Simulation summary

Formula, Symmetry, System, lab value, Theory, Remark, Result
MoRu2Ni2, #107, "+1.5% shear, axes [001] and [110]", -, DFT (PBEsol), -, lowest optical phonon at the zone centre (negative if imaginary) 114.6 cm⁻¹
Ga2SeTe2, #44, (001) in-plane biaxial strain of +3%, -, DFT (PBEsol), -, lowest optical phonon at the zone centre (negative if imaginary) 43.86 cm⁻¹
Y6Co4NiPd, #139, +2.4% uniaxial strain parallel to [100], -, PET-OMat-S (machine-learned potential), -, lowest optical phonon at the zone centre (negative if imaginary) 58.20 cm⁻¹
InGaTe3, Cmc21, "+4.5% uniaxial strain along [100], other dimensions held", -, HSE06+D3(BJ), -, lowest optical phonon at the zone centre (negative if imaginary) 25.46 cm⁻¹
Zr5Al, #65, -, -, r2SCAN meta-GGA, -, lowest optical phonon at the zone centre (negative if imaginary) 99.69 cm⁻¹
V2WIn, #123, using the Ti2WIn cell parameters, -, PET-OMat-S (machine-learned potential), -, lowest optical phonon at the zone centre (negative if imaginary) 93.10 cm⁻¹
SrBi2ZrO6, #146, under 4 GPa, -, DFT (PBEsol), -, lowest optical phonon at the zone centre (negative if imaginary) 92.33 cm⁻¹; mean electronic relative permittivity 5.854; long-wavelength refractive index (mean over directions) 2.420; birefringence (extraordinary less ordinary index) -0.102
reidite (ZrSiO4), -, (001) in-plane biaxial strain of +0.8%, -, DFT (PBEsol), -, lowest optical phonon at the zone centre (negative if imaginary) 195.8 cm⁻¹
Cs3ClBr2, #164, -, -, r2SCAN meta-GGA, -, lowest optical phonon at the zone centre (negative if imaginary) 38.68 cm⁻¹
Cu3SbS4, #215, -2.4% uniaxial strain parallel to [111], -, r2SCAN meta-GGA, -, lowest optical phonon at the zone centre (negative if imaginary) 73.18 cm⁻¹
WGe2, #139, -, -, DFT-LDA, -, lowest optical phonon at the zone centre (negative if imaginary) 173.6 cm⁻¹
half-Heusler HfIrBi, F-43m, -, -, DFT-LDA, -, lowest optical phonon at the zone centre (negative if imaginary) 141.8 cm⁻¹
Ge4As7N, R3, -, -, PET-OMat-S (machine-learned potential), -, lowest optical phonon at the zone centre (negative if imaginary) 37.11 cm⁻¹
Al2NP, Pmc21, -, -, PET-MAD-S 1.6+D3(BJ) (machine-learned potential), -, lowest optical phonon at the zone centre (negative if imaginary) 151.9 cm⁻¹
SbAl3As4, #156, -, -, GFN1-xTB (tight binding), -, lowest optical phonon at the zone centre (negative if imaginary) -40.05 cm⁻¹
In2Al2N3P, Cm, -, -, r2SCAN meta-GGA, -, lowest optical phonon at the zone centre (negative if imaginary) 90.72 cm⁻¹
TiSnPtSe6, #149, under 6 GPa, -, optB88-vdW, -, lowest optical phonon at the zone centre (negative if imaginary) -60.26 cm⁻¹
Au4In2Sn3BiSb2, I-42m, -, -, MACE-MPA-0 (machine-learned potential), -, lowest optical phonon at the zone centre (negative if imaginary) 33.12 cm⁻¹
stannite-type CuMn2InSe4, #121, (001) in-plane biaxial strain of -0.75%, -, DFT (PBEsol), -, lowest optical phonon at the zone centre (negative if imaginary) 53.81 cm⁻¹
Au2CuAl, P4/mmm, -, -, PET-OMAD-S (machine-learned potential), -, lowest optical phonon at the zone centre (negative if imaginary) 49.77 cm⁻¹
Ca4AsSbO, #107, (100) in-plane biaxial strain of -0.8%, -, DFT (PBEsol), -, lowest optical phonon at the zone centre (negative if imaginary) 88.85 cm⁻¹
Ta7Ir, #200, -, -, PET-MAD-S 1.6 (machine-learned potential), -, lowest optical phonon at the zone centre (negative if imaginary) 88.80 cm⁻¹
CdIn4P4Se, #160, -, -, DFT (PBEsol), -, lowest optical phonon at the zone centre (negative if imaginary) 31.57 cm⁻¹; lattice thermal conductivity across the c axis at 300 K 14.73 W/(m K); mean lattice thermal conductivity at 300 K with a single isotope of each element 12.89 W/(m K)
Ta2AlC MAX phase, #194, (11-20) in-plane biaxial strain of -1%, -, DFT (PBEsol), -, lowest optical phonon at the zone centre (negative if imaginary) 66.45 cm⁻¹
W6RhNi, #200, -, -, MACE-MPA-0 (machine-learned potential), -, lowest optical phonon at the zone centre (negative if imaginary) 23.39 cm⁻¹
MnSnS4, #10, "+4.5% shear, axes [010] and [001]", -, r2SCAN+rVV10, -, lowest optical phonon at the zone centre (negative if imaginary) 104.3 cm⁻¹
Sr2PdCuP2, #187, -, -, r2SCAN meta-GGA, -, lowest optical phonon at the zone centre (negative if imaginary) 84.91 cm⁻¹
ZrCuSn, #186, -, -, r2SCAN meta-GGA, -, lowest optical phonon at the zone centre (negative if imaginary) 92.94 cm⁻¹
ZnS, P63mc, -, "ZnS (phase not stated): electronic permittivity 5.13, refractive index 2.3 (approximate); ZnS (wurtzite, P63mc): size of the birefringence 0.004 (single crystal, at 1400 nm)", r2SCAN meta-GGA, -, lowest optical phonon at the zone centre (negative if imaginary) 17.87 cm⁻¹; mean electronic relative permittivity 5.427; long-wavelength refractive index (mean over directions) 2.330; birefringence (extraordinary less ordinary index) 0.002
Cd2HgSTe2, Imm2, -, -, DFT-LDA, -, lowest optical phonon at the zone centre (negative if imaginary) 22.35 cm⁻¹
CaMg2Zn3, #123, -, -, optPBE-vdW, -, lowest optical phonon at the zone centre (negative if imaginary) 75.80 cm⁻¹
Ra2LaSbO6, R-3, on the lattice of Ra2LaBiO6, -, r2SCAN meta-GGA, doubtful, lowest optical phonon at the zone centre (negative if imaginary) 51.07 cm⁻¹; mean electronic relative permittivity 4.063; long-wavelength refractive index (mean over directions) 2.016; birefringence (extraordinary less ordinary index) -0.003